Q: What does ωB97X-D3(BJ) give for gaseous GaMe(OH)⁺ (singlet, cation of: hydroxo(methyl)gallium)?
A: The zero-point vibrational energy is 1.343 eV, the ω_min (harmonic) is 90 1/cm and the highest harmonic frequency is 3867 1/cm.

Task: estimate the ωB97X-D3(BJ) result for gaseous MnCp (name: (cyclopentadienyl)manganese).
Answer: zero-point vibrational energy 2.274 eV